Simulation summary

Within hybrid DFT (HSE06), hexagonal K3Ta3O12B2 (P-62m, hexagonal) is found to have a computed smallest valence-to-conduction band separation at the same k-point of 4.39 eV. In experiments on it, the band gap is 4.0 eV (powder, polymerisable complex gel synthesis).
Within hybrid DFT (HSE06), tetragonal Tl3NaSe4 (P4/mcc, tetragonal) is found to have a computed smallest valence-to-conduction band separation at the same k-point of 1.71 eV.
rhombohedral MoCrCl6 (R3, rhombohedral) was studied in hybrid DFT (HSE06), where its computed smallest valence-to-conduction band separation at the same k-point equals 2.65 eV.
Within r²SCAN+U+rVV10, monoclinic manganic phosphate (MnPO4) (C2/c, monoclinic) is found to have a computed smallest valence-to-conduction band separation at the same k-point of 1.61 eV.
Within hybrid DFT (HSE06), orthorhombic MgCuYS3 (Cmcm, orthorhombic) is found to have a computed smallest valence-to-conduction band separation at the same k-point of 2.29 eV.
LaCuSnS3 (P21/m) was studied in hybrid DFT (HSE06), where its computed smallest valence-to-conduction band separation at the same k-point equals 1.28 eV.
Within hybrid DFT (HSE06), rhombohedral potassium hexafluoroarsenate(V) (KAsF6) (R-3, rhombohedral) is found to have a computed smallest valence-to-conduction band separation at the same k-point of 8.15 eV.
orthorhombic BiMn2Ba2As3 (Imm2, orthorhombic) was studied in DFT (r2SCAN), where its computed smallest valence-to-conduction band separation at the same k-point equals 0.62 eV.
orthorhombic HgAgSI (P212121, orthorhombic) was studied in hybrid DFT (HSE06), where its computed smallest valence-to-conduction band separation at the same k-point equals 2.47 eV.
Within DFT (r2SCAN), cubic BiLiRb2F6 (Fm-3m, cubic) is found to have a computed smallest valence-to-conduction band separation at the same k-point of 5.85 eV.
rhombohedral InMg4SbTe4 (R3m, rhombohedral) was studied in hybrid DFT (HSE06), where its computed smallest valence-to-conduction band separation at the same k-point equals 1.49 eV.
hexagonal Ac2BaO4 (P63/mmc, hexagonal) was studied in hybrid DFT (HSE06), where its computed smallest valence-to-conduction band separation at the same k-point equals 4.50 eV and its computed band gap with SOC equals 4.13 eV.
Within hybrid DFT (HSE06), hexagonal PtCs3I (P-6m2, hexagonal) is found to have a computed smallest valence-to-conduction band separation at the same k-point of 2.99 eV.
MnGa2O4 (Fd-3m) was studied in r²SCAN+U, where its computed smallest valence-to-conduction band separation at the same k-point equals 2.27 eV.
Within hybrid DFT (HSE06), monoclinic Ba3As6P8 (C2/m, monoclinic) is found to have a computed smallest valence-to-conduction band separation at the same k-point of 1.90 eV.
Within hybrid DFT (HSE06), tetragonal Ta2BaCs2O7 (I4/mmm, tetragonal) is found to have a computed smallest valence-to-conduction band separation at the same k-point of 3.97 eV.